At the DFT-r2SCAN level, orthorhombic Ta2Hf2ZrN5 (Imm2, orthorhombic) (remark: doubtful: it includes the strain energy of another functional's geometry) shows an E_f of -1.53 eV/atom. At the DFT-PBE level, Sn2Ge6S3Se5 (Pm) (remark: doubtful: it includes the strain energy of another functional's geometry) shows an E_f of -0.28 eV/atom. At the PET-OMat-S (machine-learned potential) level, CoNiSi2 (Pmm2) shows an E_f of -0.45 eV/atom. At the DFT-PBE level, monoclinic NiRuSi4 (C2/m, monoclinic) shows an E_f of -0.38 eV/atom. According to DFT-PBEsol, cubic TiS2 (remark: doubtful: it includes the strain energy of another functional's geometry) has an E_f of -1.34 eV/atom. Measurements on TiS2 (P-3m1) find a formation enthalpy of -400.8 kJ/mol, or -1.385 eV/atom (298.15 K). According to PET-OMAD-S (machine-learned potential), monoclinic Pb2Sn2P2BrCl (P2/m, monoclinic) has an E_f of -0.38 eV/atom. According to rSCAN, cubic Pt3PdTi4Si4 (P-43m, cubic) has an E_f of -0.95 eV/atom. At the DFT-PBE level, orthorhombic NiCoSrBaO5 (Pmmm, orthorhombic) shows an E_f of -1.72 eV/atom. At the DFT-PBEsol level, InY2AlN4 (P3m1) shows an E_f of -1.06 eV/atom. According to DFT-PBE, CoCu2 (I4/mmm) has an E_f of 0.13 eV/atom. At the vdW-DF-C09 level, rhombohedral GeBi2Se2Te2 (R3m, rhombohedral) shows an E_f of -0.25 eV/atom. According to DFT-PBE, orthorhombic ordered Hf0.5Zr0.5O2 (Cmmm, orthorhombic) has an E_f of -3.43 eV/atom. According to DFT (LDA), a nanosheet of TiGe3S4Se4 (remark: doubtful: it includes the strain energy of another functional's geometry) has an E_f of -0.42 eV/atom. According to RPBE+D3, Bi3AsSb4Se6Te6 (Pm) (remark: doubtful: it includes the strain energy of another functional's geometry) has an E_f of -0.22 eV/atom. At the MACE-MPA-0 (machine-learned potential) level, monoclinic GeCSi6 (Cm, monoclinic) shows an E_f of 0.19 eV/atom. According to DFT-PBE, monoclinic HfGeSiN4 (P2_1/m, monoclinic) (remark: doubtful) has an E_f of -0.81 eV/atom. At the DFT-PBEsol level, cubic NiRb2F6 (Fm-3m, cubic) shows an E_f of -2.23 eV/atom. At the PET-OMat-S (machine-learned potential) level, trigonal Co2Mn (P-3m1, trigonal) shows an E_f of 0.07 eV/atom. At the DFT-PBEsol level, cubic Mg3CaSe4 (Pm-3m, cubic) shows an E_f of -1.41 eV/atom. According to DFT (LDA), a nanosheet of rhombohedral MoSeTe (R3m, rhombohedral) (1L nanosheet) has an E_f of -0.36 eV/atom. At the revTPSS level, hexagonal TaVC2 (P-6, hexagonal) (remark: doubtful: it includes the strain energy of another functional's geometry) shows an E_f of -0.07 eV/atom. According to DFT (LDA), triclinic Cu2Ag2RhCo3 (P1, triclinic) (remark: doubtful: it includes the strain energy of another functional's geometry) has an E_f of 0.29 eV/atom. According to DFT-PBE, Hf6NbVN8 (P2/m) (remark: doubtful: it includes the strain energy of another functional's geometry) has an E_f of -1.65 eV/atom. According to PET-MAD-S 1.6+D3(BJ) (machine-learned potential), trigonal ordered Ga0.25Al0.75N (P3m1, trigonal) has an E_f of -1.45 eV/atom. According to DFT-PBE, monoclinic Zn6TeSO4 (Cm, monoclinic) has an E_f of -1.07 eV/atom. At the PET-MAD-S 1.6 (machine-learned potential) level, monoclinic W3GeSi5 (Cm, monoclinic) shows an E_f of -0.22 eV/atom. According to PW91, monoclinic Al5Cu3AuAg (Cm, monoclinic) (remark: doubtful: it includes the strain energy of another functional's geometry) has an E_f of -0.20 eV/atom. According to DFT-PBEsol, trigonal SnTi2Sr2BaO9 (P3m1, trigonal) has an E_f of -2.88 eV/atom. According to DFT-PBE, rhombohedral Hf5C2N3 (R-3m, rhombohedral) has an E_f of -1.51 eV/atom. According to MACE-MPA-0 (machine-learned potential), orthorhombic Ta2RhAlO8 (Imm2, orthorhombic) has an E_f of -2.57 eV/atom. At the SevenNet-l3i5 (machine-learned potential) level, Ba4ZrTiSn2O12 (I4/mmm) shows an E_f of -2.68 eV/atom. At the DFT-PBEsol level, InAlSO2 (P1) shows an E_f of -1.74 eV/atom.